Calculated properties

Calculations on Na2YAgI5Br [P1] with hybrid DFT (HSE06) (remark: doubtful: the cell and its end members may not have kept one structure) yield a ΔE_mix vs. R3 Na2YAgI6 and R3 Na2YAgBr6 of -5.791 meV/atom.